Computed values

Q: What does r2SCAN give for AsLi2NPu (#140)?
A: The magnitude of the As quadrupole coupling constant is 19.9 MHz, the highest zero-field quadrupole resonance frequency of the As nuclei is 10.4 MHz, the principal component of the electric field gradient at the nitrogen site is 1.19 ×10²¹ V/m², the N quadrupolar asymmetry parameter η_Q is 0.19, the magnitude of the N quadrupole coupling constant is 0.588 MHz and the highest zero-field quadrupole resonance frequency of the N nuclei is 0.469 MHz.